DFT results

Within r²SCAN+D3(BJ), C6H12P2O8 (P-1) (remark: doubtful) is found to have a m$_h$* (harmonic average over directions) of 3.598 m0.
Within r2SCAN, MgAgCuSiSe$_2$Te$_2$ (C2, #5) (remark: doubtful) is found to have a m$_h$* (harmonic average over directions) of 0.344 m0.
Within GLLB-SC, AlGa$_2$P$_3$ (Cm, #8) (at p = 2 GPa) is found to have a m$_h$* (harmonic average over directions) of 0.363 m0.
Cd4GeSiO8 (P2/m) (+0.8% biaxial strain in the (010) plane) was studied in GLLB-SC, where its m$_h$* (harmonic average over directions) equals 2.090 m0.
Within PBEsol, TaSn$_2$LaO$_6$ (Fm-3m, #225) is found to have a m$_h$* (harmonic average over directions) of 0.438 m0 and a median of the energy distribution of optical transitions of 4.305 eV.
CdCu$_2$SiTe$_4$ (Ama2, #40) (+4.5% [100]/[010] shear strain) was studied in PBEsol (remark: doubtful: the gap is so narrow that the bands may be inverted), where its m$_h$* (harmonic average over directions) equals 0.109 m0.
Within PBEsol, Ca$_2$AsI (P3m1, #156) (+2.25% [0001]/[1-100] shear strain) (remark: doubtful) is found to have a m$_h$* (harmonic average over directions) of 1.001 m0.
Within PBEsol, Na2LiSbSe4 (I-4) (remark: doubtful: it relaxed to a cell whose proportions differ from the given one's by over 8%) is found to have a m$_h$* (harmonic average over directions) of 0.964 m0 and a median of the energy distribution of optical transitions of 4.436 eV.
MnMgSe$_2$ (P-4m2, #115) ((001) biaxial strain, ε$_∥$ = +2%, ε$_⊥$ = 0) was studied in mTASK, where its m$_h$* (harmonic average over directions) equals 0.520 m0.
Within PBEsol, La2O3 (Pnma) (-1% biaxial strain in the (100) plane) is found to have a m$_h$* (harmonic average over directions) of 2.280 m0, a strain energy of 2.005 meV per atom and an average in-plane stress (tensile positive) of -1.972 GPa.
CH7Ga3O (P-1) (-3.6% biaxial strain in the (010) plane) was studied in r²SCAN+D3(BJ), where its m$_h$* (harmonic average over directions) equals 1.017 m0.
Within MGGAC, C$_{22}$H$_{15}$Cl$_2$O$_6$P (P1, #1) (remark: doubtful) is found to have a m$_h$* (harmonic average over directions) of 4.965 m0.
BeCdPb$_2$S$_4$ (P3m1, #156) was studied in PBEsol, where its m$_h$* (harmonic average over directions) equals 1.014 m0.
Within SCAN+rVV10, ordered Cu$_2$HfTe$_{2.5}$S$_{0.5}$ (Cm, #8) is found to have a m$_h$* (harmonic average over directions) of 0.259 m0.
Pb3P2Se6 (P-3) (-1% uniaxial strain along [1-100]) was studied in r2SCAN, where its m$_h$* (harmonic average over directions) equals 0.325 m0, its strain energy equals 0.225 meV per atom and its uniaxial normal stress (compression negative) equals -0.239 GPa.
Within r²SCAN+D4, C$_{18}$H$_{16}$O$_4$S$_2$ (P2$_1$/c, #14) (at p = 2 GPa) is found to have a m$_h$* (harmonic average over directions) of 2.706 m0.
Within PBEsol, Hf$_2$FeKO$_6$ (Amm2, #38) (remark: not the ground state; doubtful) is found to have a m$_h$* (harmonic average over directions) of 1.939 m0.
Within SCAN, NiPtTi$_2$Ge$_2$ (R3m, #160) is found to have a m$_h$* (harmonic average over directions) of 0.937 m0.
AgLuKFrCl$_6$ (F-43m, #216) was studied in TM, where its m$_h$* (harmonic average over directions) equals 0.889 m0 and its median of the energy distribution of optical transitions equals 8.882 eV.
AlGa$_2$In$_3$P$_6$ (Pm, #6) (at p = 6 GPa) was studied in GLLB-SC, where its m$_h$* (harmonic average over directions) equals 0.387 m0.
Within PBEsol, CuMgKSe$_2$ (P2/c, #13) (using the KMgCuS$_2$ cell parameters) (remark: doubtful) is found to have a m$_h$* (harmonic average over directions) of 0.948 m0.
Within r2SCAN, Rb2ZnGeSe4 (P4/nbm) (remark: doubtful) is found to have a m$_h$* (harmonic average over directions) of 0.755 m0.
Within rVV10, CH$_6$F$_6$N$_3$As (R-3m, #166) (remark: doubtful) is found to have a m$_h$* (harmonic average over directions) of 5.917 m0.
SnGe4Te5 (Cm) (+2% uniaxial strain along [100], other dimensions held) was studied in PBEsol, where its m$_h$* (harmonic average over directions) equals 0.086 m0, its strain energy equals 2.049 meV per atom and its uniaxial normal stress (compression negative) equals 1.197 GPa.